Compound & Case & Theory & Remark & Result \\
\hline
gaseous Fe(CO)4(NCMe) & name: (acetonitrile)tetracarbonyliron & binary-encounter-Bethe (BEB) theory on G0W0 levels//ωB97X-D3(BJ) & not checked against measurements & 8 eV total electron ionisation (EI) cross-section 0.168 Å²; 10 eV total electron ionisation (EI) cross-section 0.802 Å²; 12 eV total electron ionisation (EI) cross-section 1.45 Å²; 15 eV total electron ionisation (EI) cross-section 2.54 Å²; 20 eV total electron ionisation (EI) cross-section 6.63 Å²; 30 eV total electron ionisation (EI) cross-section 13.6 Å² \\
gaseous ZrCl(NH2)2 & name: diamidochlorozirconium & binary-encounter-Bethe (BEB) theory on G0W0 levels//ωB97X-D3(BJ) & not checked against measurements & 8 eV total electron ionisation (EI) cross-section 0.306 Å²; 10 eV total electron ionisation (EI) cross-section 0.692 Å²; 12 eV total electron ionisation (EI) cross-section 1.57 Å²; 15 eV total electron ionisation (EI) cross-section 3.72 Å²; 20 eV total electron ionisation (EI) cross-section 7.01 Å²; 30 eV total electron ionisation (EI) cross-section 11.1 Å² \\
gaseous Pt(cod) & name: (1,5-cyclooctadiene)platinum & binary-encounter-Bethe (BEB) theory on G0W0 levels//ωB97X-D3(BJ) & not checked against measurements & 8 eV total electron ionisation (EI) cross-section 0.102 Å²; 10 eV total electron ionisation (EI) cross-section 1.54 Å²; 12 eV total electron ionisation (EI) cross-section 3.60 Å²; 15 eV total electron ionisation (EI) cross-section 7.54 Å²; 20 eV total electron ionisation (EI) cross-section 14.3 Å²; 30 eV total electron ionisation (EI) cross-section 23.4 Å² \\
gaseous Zr(OtBu) & name: (tert-butoxo)zirconium & binary-encounter-Bethe (BEB) theory on G0W0 levels//ωB97X-D3(BJ) & not checked against measurements & 8 eV total electron ionisation (EI) cross-section 1.83 Å²; 10 eV total electron ionisation (EI) cross-section 3.43 Å²; 12 eV total electron ionisation (EI) cross-section 4.78 Å²; 15 eV total electron ionisation (EI) cross-section 7.02 Å²; 20 eV total electron ionisation (EI) cross-section 11.1 Å²; 30 eV total electron ionisation (EI) cross-section 16.3 Å² \\
gaseous MoCl4(thf)2 & name: tetrachlorobis(tetrahydrofuran)molybdenum & binary-encounter-Bethe (BEB) theory on Hartree-Fock orbitals with an ωB97M-V threshold & not checked against measurements; its ionization threshold is unsure & 8 eV total electron ionisation (EI) cross-section 0.0204 Å²; 10 eV total electron ionisation (EI) cross-section 0.228 Å²; 12 eV total electron ionisation (EI) cross-section 1.12 Å²; 15 eV total electron ionisation (EI) cross-section 4.95 Å²; 20 eV total electron ionisation (EI) cross-section 13.2 Å²; 30 eV total electron ionisation (EI) cross-section 25.7 Å² \\
gaseous InMe(O2CH) & name: (formato)(methyl)indium & binary-encounter-Bethe (BEB) theory on G0W0 levels//ωB97X-D3(BJ) & not checked against measurements & 8 eV total electron ionisation (EI) cross-section 0.00535 Å²; 10 eV total electron ionisation (EI) cross-section 0.261 Å²; 12 eV total electron ionisation (EI) cross-section 0.732 Å²; 15 eV total electron ionisation (EI) cross-section 1.88 Å²; 20 eV total electron ionisation (EI) cross-section 4.38 Å²; 30 eV total electron ionisation (EI) cross-section 8.16 Å² \\
gaseous Hf(OMe) & name: methoxohafnium & binary-encounter-Bethe (BEB) theory on Hartree-Fock orbitals with an ωB97M-V threshold & not checked against measurements; its ionization threshold is unsure & 8 eV total electron ionisation (EI) cross-section 1.27 Å²; 10 eV total electron ionisation (EI) cross-section 2.78 Å²; 12 eV total electron ionisation (EI) cross-section 3.93 Å²; 15 eV total electron ionisation (EI) cross-section 5.43 Å² \\
gaseous W(NtBu)2(NMe2)2 & name: bis(tert-butylimido)bis(dimethylamido)tungsten (BTBMW) & binary-encounter-Bethe (BEB) theory on G0W0 levels//ωB97X-D3(BJ) & not checked against measurements & 8 eV total electron ionisation (EI) cross-section 0.120 Å²; 10 eV total electron ionisation (EI) cross-section 1.32 Å²; 12 eV total electron ionisation (EI) cross-section 3.21 Å²; 15 eV total electron ionisation (EI) cross-section 8.59 Å²; 20 eV total electron ionisation (EI) cross-section 20.4 Å²; 30 eV total electron ionisation (EI) cross-section 36.9 Å² \\
gaseous TaOI & name: iodooxotantalum & binary-encounter-Bethe (BEB) theory on G0W0 levels//ωB97X-D3(BJ) & not checked against measurements; a ground state's spin is unsure & 8 eV total electron ionisation (EI) cross-section 0.00357 Å²; 10 eV total electron ionisation (EI) cross-section 0.431 Å²; 12 eV total electron ionisation (EI) cross-section 1.56 Å²; 15 eV total electron ionisation (EI) cross-section 3.86 Å²; 20 eV total electron ionisation (EI) cross-section 6.85 Å²; 30 eV total electron ionisation (EI) cross-section 10.2 Å² \\
gaseous InMe(iPr) & name: isopropyl(methyl)indium & binary-encounter-Bethe (BEB) theory on G0W0 levels//ωB97X-D3(BJ) & not checked against measurements & 8 eV total electron ionisation (EI) cross-section 0.242 Å²; 10 eV total electron ionisation (EI) cross-section 0.907 Å²; 12 eV total electron ionisation (EI) cross-section 1.62 Å²; 15 eV total electron ionisation (EI) cross-section 3.59 Å²; 20 eV total electron ionisation (EI) cross-section 7.47 Å²; 30 eV total electron ionisation (EI) cross-section 12.8 Å² \\
gaseous W(N2) & name: (dinitrogen)tungsten & binary-encounter-Bethe (BEB) theory on G0W0 levels//ωB97X-D3(BJ) & not checked against measurements; a ground state's spin is unsure & 8 eV total electron ionisation (EI) cross-section 0.583 Å²; 10 eV total electron ionisation (EI) cross-section 2.01 Å²; 12 eV total electron ionisation (EI) cross-section 3.37 Å²; 15 eV total electron ionisation (EI) cross-section 4.93 Å²; 20 eV total electron ionisation (EI) cross-section 6.90 Å²; 30 eV total electron ionisation (EI) cross-section 9.26 Å² \\
gaseous Rh(PF3)4 & name: tetrakis(trifluorophosphine)rhodium & binary-encounter-Bethe (BEB) theory on G0W0 levels//ωB97X-D3(BJ) & not checked against measurements & 8 eV total electron ionisation (EI) cross-section 0.000223 Å²; 10 eV total electron ionisation (EI) cross-section 0.233 Å²; 12 eV total electron ionisation (EI) cross-section 0.950 Å²; 15 eV total electron ionisation (EI) cross-section 2.27 Å²; 20 eV total electron ionisation (EI) cross-section 5.95 Å²; 30 eV total electron ionisation (EI) cross-section 14.7 Å² \\